CdInAlO$_4$ (11$\bar{2}$0) surface in R3m, 6.7 Å film; PBE; surface energy 0.74 J/m²
CoCu3 in R-3m, (11-20) surface, 7.5 Å film; PBEsol; surface energy 2.15 J/m²
MoGeSi in I4mm, (110) surface, 9.3 Å film; PBEsol (remark: doubtful: it includes the strain energy of another functional's geometry); surface energy 2.22 J/m²
ZrTiGeSi3 in C2, (100) surface, 6.5 Å film; PBE (remark: doubtful: it includes the strain energy of another functional's geometry); surface energy 1.62 J/m²
TaW$_2$Mo$_2$ (100) surface in C2/m, 6.5 Å film; LDA (remark: doubtful: it includes the strain energy of another functional's geometry); surface energy 4.10 J/m²
ordered Mg$_{0.5}$Cd$_{0.5}$S (11$\bar{2}$0) surface in R3m, 6.1 Å film; vdW-DF (remark: doubtful: it includes the strain energy of another functional's geometry); surface energy 0.63 J/m²
LiNi2Sn in Fm-3m, (110) surface, 10.6 Å film; r²SCAN; surface energy 1.11 J/m²
ordered Mg$_{0.25}$Cd$_{0.5}$Zn$_{0.25}$S (010) surface in Cm, 8.0 Å film; PET-OMAD-S+D3(BJ) (machine-learned potential); surface energy 0.65 J/m²